- P2Se3 in P21/c: r²SCAN+rVV10 net magnetization 0.00 Bohr magnetons per atom
- Ca12Be17O29 in F-43m: r2SCAN calculated band-gap energy 4.05 eV
- Zr3Ge2 in P4/mbm: r2SCAN calculated band-gap energy 0.00 eV
- CaPo in Fm-3m: r²SCAN+rVV10 incompressibility 37 GPa
- MAB phase manganese aluminum boride, (111) slab: r2SCAN surface energy 2.07 J/m2
- Co4Ga3Ge in P4/mmm, (001) surface: r2SCAN surface energy 1.44 J/m2
- CuAu-I ordered In0.5Ga0.5As in P-4m2: r2SCAN cell volume per atom 25.5 Å3/atom
- La18Ni12O41 in Cm, interstitial B (B_i): r2SCAN lattice volume expansion due to a single boron interstitial 36.5 Å^3, change in total magnetic moment of the cell on adding one B atom 0.96 Bohr magnetons
- Ta8Rh in R-3: r2SCAN net magnetization 0.00 Bohr magnetons per atom
- InV2O5 in Cmcm: r²SCAN+U cell volume per atom 12.1 Å3/atom
- LiCaAs in Pnma: r2SCAN cell volume per atom 20.5 Å3/atom
- Ba2VO4 in P21/c: HSE06 calculated minimum direct energy gap 2.61 eV
- Cs2NaLaH6 in Fm-3m: HSE06 cell volume per atom 21.8 Å3/atom
- melilite-type Ca2CoSi2O7: r2SCAN elongation of the Wulff polyhedron 1, flatness of the crystal's equilibrium form 1.5, fraction of the Wulff shape covered by the predominant {hkl} family 61 %, mean specific surface energy of the Wulff polyhedron 0.99 J/m2, formation energy of a 5-nanometer particle -2.787 eV per atom
- CaCu2In in Pmma, (100) slab, slab: large: BEEF-vdW, on RPBE's structures ΔE_COOH* (BEEF-vdW) -1.55 eV, ΔE_HCOO* (BEEF-vdW) -2.98 eV, COOH adsorption energy minus HCOO adsorption energy using the BEEF-vdW functional 1.43 eV
- CsCl-type ScRh: r²SCAN, from the Fermi surface direction-averaged plasma frequency 4.55 eV